DFT results

Pt₃C (P6₃22, #182) / DFT-PBEsol / average DOS within approximately ±0.2 eV of the Fermi level 0.562 states/eV per atom
vanadium oxide dichloride (C2/m, #12), in the NbOCl₂ lattice / r²SCAN+rVV10 / maximum site-projected spin moment 1.158 μ_B